DFT results

Hg2ZnSeTe2 in P3m1, trigonal, external pressure of 2 GPa by r2SCANh => computed lowest direct band-gap energy E_dir 0.222 eV
C4H5BrClN3 in P-1, triclinic, +4.5% biaxial strain in (001), no Poisson relaxation by r2SCAN+D3(BJ) => computed lowest direct band-gap energy E_dir 2.796 eV
C10H20N6NiO8S2 in P-1, triclinic, external pressure of 2 GPa by r2SCAN+D3(BJ) => computed lowest direct band-gap energy E_dir 1.896 eV
Sc2AlGaN4 in Pm, at 10 GPa by HSE06 => computed lowest direct band-gap energy E_dir 2.913 eV
WMoO6, ultrathin sheet by GW (G0W0@PBE) => computed lowest direct band-gap energy E_dir 4.560 eV
monoclinic barium bismuth oxide in C2/m, monoclinic, +1.8% [010]/[100] shear strain by PBEsol (remark: doubtful: the gap is so narrow that the bands may be crossed or inverted) => computed lowest direct band-gap energy E_dir 0.915 eV
HgMgSe2 in R3m, rhombohedral by PBEsol => computed lowest direct band-gap energy E_dir 0.211 eV
Cu4Sb4Se3STe4 in Pm, monoclinic by r2SCANh => computed lowest direct band-gap energy E_dir 1.007 eV
HfTi2S4Se2 in P-3m1, trigonal, in the unit cell of HfZr2S4Se2 by r2SCAN+D3(BJ) => computed lowest direct band-gap energy E_dir 0.552 eV
La2Zr2O7 in Fd-3m, +2.4% biaxial strain in the (111) plane by r2SCAN+SOC => computed lowest direct band-gap energy E_dir 4.457 eV
AlGaP2Te4Se4 in P1, triclinic, -0.5% uniaxial deformation along [100] by HISS => computed lowest direct band-gap energy E_dir 1.737 eV
SbCl5 in P63/mmc by HSE06+D3 => computed lowest direct band-gap energy E_dir 3.177 eV
Lu2ScAlO6 in C2/m, monoclinic, +1.5% uniaxial deformation along [010] by DD-r2SCANH => computed lowest direct band-gap energy E_dir 6.619 eV
YOI in R-3m, +1.2% biaxial strain in the (0001) plane by LDA => computed lowest direct band-gap energy E_dir 2.351 eV
Ga4AlP5 in R3m, +2.4% biaxial strain in the (0001) plane, other dimensions held by PBEsol => computed lowest direct band-gap energy E_dir 1.289 eV
Sc2O3 (scandium(III) oxide) in R3m, rhombohedral by HSEsol => computed lowest direct band-gap energy E_dir 5.196 eV [measured: Sc2O3 (cubic, Ia-3): band gap = 6.0 eV]